Computed values

β-SiC, zinc on the silicon site, 3C polytype, charge +1, spin 3/2, about Td symmetry, nucleus: Si with 4 C at 1.88 to 1.89 Å, 4.64 Å from the atom with the most spin, mean of 12 alike
functional: HSE06 hybrid DFT
remark: the isotropic part lacks core polarization
weakest principal silicon-29 hyperfine coupling: -0.37 MHz
²⁹Si principal hyperfine coupling constant (intermediate in magnitude): 0.74 MHz
largest-magnitude principal value of the ²⁹Si hyperfine tensor: 0.83 MHz

β-Si3N4(0001) with 6.0 NH2 and 6.0 NH per nm², etch step (*N)2(*NH)Si(NH2) + HF(g) + H2O(g) → (*N)2(*NH)SiF + H2O(g) + NH3(g) (HF replacing NH2, with H2O as the proton's relay), 1.50 nm² cell
functional: transition-state theory on ωB97M-V//r²SCAN+rVV10
remark: r2SCAN+rVV10 missed its lab check on barriers; a lower path may exist
log10 of the surface reaction rate constant in s⁻¹ at 25 °C, from the adsorbed state: -6.5
log10 of the surface reaction rate constant in s⁻¹ at 250 °C, from the adsorbed state: 2.1
log10 of the surface reaction rate constant in s⁻¹ at 600 °C, from the adsorbed state: 6.7